Simulation summary

HfTi2O (space group Cmmm) was studied in r²SCAN, where its volume equals 14.5 Å³ per atom.

Within r²SCAN, MnCo2 (space group P-3m1, #164) is found to have a density of 8.22 g/cm³, an energy above competing phases of -55 meV/atom, a cohesive energy of 4.37 eV/atom and a states at Fermi level of 0.18 per eV per atom.